Q: What does HSE06 give for a P interstitial in zinc-blende boron nitride (charge state +3) (remark: from a small supercell, whose images affect the defect strongly)?
A: The interatomic separation r(P-N) for the 3 N atoms closest to P is 1.67 Å, the stretching force constant between phosphorus and each of its 3 nearest nitrogen atoms is 21.5 eV/Å², the d(P–N) for the 4th nearest N atom is 1.78 Å, the P–N stretching force constant for the 4th nearest N atom is 6.9 eV/Å², the d(P–B) to the closest B atom is 1.90 Å and the P–B stretching force constant for the nearest B atom is 12.4 eV/Å².